{"compound": "gas-phase dissociation InCl2(SMe) → InCl(SMe) + Cl", "method": "CCSD(T)//ωB97X-D3(BJ)", "remark": "not checked against measurements", "D_0 [eV]": 3.78}
{"compound": "cubic copper (Cu)", "space_group": "Fm-3m", "system": "exchange of a solute Ga atom with a neighboring Cu vacancy, hop length 2.53 Å, hop vector (0, 0.5, 0.5) in units of the lattice vectors a, b, c", "method": "r2SCAN", "remark": "not checked against measurements", "energy barrier E_b [eV]": 0.56}